DFT results

Compound; Symmetry; Case; Theory; Result; measured
ZrTiBi4; I422, No. 97; -; r2SCAN+rVV10; "magnitude of e²qQ/h at the Ti site 18.2 MHz; max. NQR freq. (Ti) 3.89 MHz; Vzz at the Bi nucleus -50.1 ×10²¹ V/m²; EFG asymmetry parameter η at the Bi site 0.41; magnitude of e²qQ/h at the Bi site 511 MHz; max. NQR freq. (Bi) 84.1 MHz"; -
BaSnV2O8; C2/m; 119Sn Mössbauer spectrum; DFT (r2SCAN); "Sn isomer shift relative to CaSnO3 or SnO2 -0.03 mm/s; quadrupole splitting ΔEQ of Sn 0.19 mm/s; Vzz at the Sn nucleus -2.04 ×10²¹ V/m²; EFG asymmetry parameter η at the Sn site 0.94"; -
IrGa3; Imm2, No. 44; recoil-free γ-ray resonance absorption by iridium-193; DFT (r2SCAN); chemical isomer shift of Ir relative to iridium metal -0.67 mm/s; -
CuPd2Se2; Ibam, No. 72; -; DFT (r2SCAN); N(EF) 0.81 per eV per atom; -
NaCoCrSe3; P21/m, No. 11; -; hybrid DFT (HSE06); theoretical energy gap 0.75 eV; -
YSb5O12; R-3m; -; hybrid DFT (HSE06); theoretical energy gap 4.67 eV; -
YPtIn2; Cmcm; -; DFT (r2SCAN); "Vzz at the Y nucleus 7.52 ×10²¹ V/m²; EFG asymmetry parameter η at the Y site 0.93; Vzz at the In nucleus 7.75 ×10²¹ V/m²; EFG asymmetry parameter η at the In site 0.03; magnitude of e²qQ/h at the In site 145 MHz; max. NQR freq. (In) 24.1 MHz"; -
Cu3TeS3Cl; R3m, No. 160; -; DFT (r2SCAN); "magnitude of e²qQ/h at the Cl site 15.7 MHz; max. NQR freq. (Cl) 7.84 MHz"; -
Fr3KHg2F9; P-3m1; -; DFT (r2SCAN); total magnetic moment per atom 0.07 μB/atom; -
KAuSe2; P4/mbm, No. 127; -; hybrid DFT (HSE06); theoretical energy gap 1.59 eV; -
Zr4InN; P2/m, No. 10; -; DFT (r2SCAN); "dNN(Zr–N) 2.20 Å; dNN(Zr–In) 3.05 Å"; -
Sr2Pt4Al3; Cmce; -; DFT (r2SCAN); "mean Bader atomic volume of strontium 16.6 Å3; mean Bader atomic volume of platinum 28.7 Å3; mean Bader atomic volume of aluminum 7.7 Å3"; -
Al2AsS4; P4/nnc, No. 126; -; DFT (r2SCAN); "Vzz at the As nucleus -22.7 ×10²¹ V/m²; EFG asymmetry parameter η at the As site 0.00; magnitude of e²qQ/h at the As site 171 MHz; max. NQR freq. (As) 85.3 MHz; Vzz at the S nucleus -5.25 ×10²¹ V/m²; EFG asymmetry parameter η at the S site 0.85"; -
NaHgSb; P63mc, No. 186; -; r2SCAN+rVV10; maximum ρλ over the transport axes 393 ×10⁻¹⁶ Ω m²; -
Ca5Ni3; I4/mcm, No. 140; -; DFT (r2SCAN); "optical absorption per unit volume of a small spherical particle in water between 400 and 700 nm 24 μm²/μm³; optical absorption per unit volume of a small spherical particle in water between 700 and 1350 nm 6.5 μm²/μm³"; -
KYAs2O7; C2, No. 5; -; DFT (r2SCAN); ΔEf -2.15 eV/atom; -
Sr3NiGe2O8; P-3m1, No. 164; -; r2SCAN+U; VB1–VB2 splitting in the spin channel of the VBM 0.07 eV; -
CaMgSi2O6; C2/c, No. 15; -; r2SCAN shifted to the HSE06 gap; "n∞ 1.60; ion-clamped dielectric constant 2.56; real part of the complex refractive index at 589 nm 1.61; optical birefringence (λ → ∞) 0.017; birefringence Δn at 589 nm 0.017; νd 73"; refractive index = 1.685 (diopside, at 589 nm, single value for birefringent mineral), size of the birefringence = 0.029 (diopside, single crystal, natural gem mineral)
Sr2Au6InGa; C2/m, No. 12; -; DFT (r2SCAN); "occupation n_5d per Au atom 9.7; gold 5d band centre (filled states only, Fermi level at zero) -4.65 eV; occupation n_5s per In atom 1.4; indium 5s band centre (filled states only, Fermi level at zero) -5.99 eV; occupation n_5p per In atom 2.7; indium 5p band centre (filled states only, Fermi level at zero) -3.04 eV"; -
Pb3ZrTi2O9; Cm, No. 8; -; DFT (r2SCAN); "me* along b 0.70 m_e; electron effective mass at 33° from c* 0.78 m_e"; -
(NH4)2PO3F·H2O; P21/c, No. 14; -; r2SCAN+rVV10; "dNN(H–O) 0.98 Å; dNN(N–H) 1.03 Å; dNN(P–O) 1.51 Å; dNN(P–F) 1.60 Å"; -
LaTaO4; Pbca, No. 61; -; r2SCAN+SOC; "spin-splitting energy ΔE (VB) 0.00 meV; valence-band spin-splitting coefficient α 0.00 eV Å; spin splitting of the conduction band 0.00 meV; k-linear conduction-band spin-splitting coefficient 0.00 eV Å"; -
Pd3PtB; Imma, No. 74; -; DFT (r2SCAN); "hyperbolic window width 0.00 eV; absorptive part ε2 of the interband dielectric function averaged from 800 to 2500 nm 42"; -
K2NaErBr6; P21/c; -; r2SCAN+rVV10; "magnitude of e²qQ/h at the Na site 0.422 MHz; max. NQR freq. (Na) 0.232 MHz"; -